Simulation summary

EAM (force field) gives L10 NiFe a total energy with respect to the P42/mmc structure of 1.75 meV/atom.

M06-SX gives PtS (P63mc) (remark: doubtful: it includes the strain energy of another functional's geometry) a total energy with respect to the P42/mmc structure of 771.7 meV/atom.